Task: estimate the r²SCANh result for chalcopyrite CuGaTe2 (I-42d).
Answer: total magnetic moment per atom 0.00 μB/atom

Q: What does r2SCAN give for BaMg5In2 (Immm)?
A: The total magnetic moment per atom is 0.00 μB/atom.

Q: What does r2SCAN give for boron subarsenide (B6As)?
A: The total magnetic moment per atom is 0.00 μB/atom.

Q: What does r²SCAN+rVV10 give for perovskite sodium magnesium hydride?
A: The total magnetic moment per atom is 0.00 μB/atom.